Calculated properties

At the rev-vdW-DF2 level, CSi2 (P3m1, No. 156) shows a density of states within about 0.4 eV of the Fermi level of 0.200 states/eV per atom.
At the DFT (PBE) level, Dy2Fe2AlGe4 (Cmce, No. 64) shows a volume of 17.4 Å³ per atom.
According to LAK, iron orthotantalate (P2/c, No. 13) has a net moment of 0.83 μB per atom.
According to r2SCAN meta-GGA, YSc2In2N5 (Imm2, No. 44) ((001)-plane biaxial strain: -0.8%) has a lowest optical phonon at the zone centre (negative if imaginary) of 104.9 cm⁻¹, a mean electronic relative permittivity of 8.319 and a long-wavelength refractive index (mean over directions) of 2.884.
At the rVV10 level, ZnSiSe3 (Cm) (at 2 GPa) (remark: doubtful) shows a mean electron mass of 0.92 electron masses.
At the GFN1-xTB (tight binding) level, ordered MoS1.5Se0.5 (Cm, No. 8) (remark: doubtful: it relaxed to a cell whose proportions differ from the given one's by over 8%) shows a volume of 18.2 Å³ per atom.
According to DFT (PBE), Mn2OTe (P-6m2, No. 187) has a mean Fermi velocity of 2.458 10⁵ m/s and a largest spin moment on one atom of 3.924 μB.
At the DFT (PBEsol) level, AgCoSn (I4/mmm, No. 139) shows a density of states within about 0.2 eV of the Fermi level of 1.000 states/eV per atom, a spin polarisation near the Fermi level of -45.35 % and a largest spin moment on one atom of 0.509 μB.